TASK on r2SCAN geometries gives c-Si (Fd-3m) at a substitutional Bi doping level of 2.3×10²⁰ cm⁻³ (atomic fraction 0.463%) (periodic charge-neutral doping, pristine r2SCAN lattice constants, SOC not included) (remark: not checked against measurements) a Fermi level position above the CBM (pristine host, same electron density, compensating jellium) of 0.123 eV.

HSE06 on r2SCAN geometries predicts that In2O3 (Ia-3) with Hf on 6.25% of the In sites (1.9×10²¹ cm⁻³) (periodic array of neutral dopants, site beside 6 O, at the undoped r2SCAN lattice, site symmetry 2, no spin-orbit coupling) (remark: not checked against measurements; another form is close in energy, and other methods may prefer it) has an EF relative to the CB edge (undoped host, rigid bands, equal number of added electrons) of 1.708 eV and a Fermi-level density of states N(EF) for the same number of electrons in rigid host bands of 2.3e+21 per eV per cm³.